DFT results

AlB2-type TiB2 (P6/mmm), -0.75% uniaxial strain along [11-20] | r²SCAN+rVV10 | calculated bandgap energy: 0.00 eV [lab value: unstrained TiB2 (P6/mmm): band gap = 0 eV (a metal, no gap)]
GaZn2SrSi (I4mm), ε_[100] = +1.6%, uniaxial | HSE | calculated bandgap energy: 0.00 eV
AgKGeCl6 (F-43m) | LDA+SOC | heat of formation: -1.06 eV atom⁻¹
MgAgCsTe2 (I-4m2), ε_[100] = +3%, uniaxial | PBEsol+D3(BJ)-ATM | calculated bandgap energy: 1.70 eV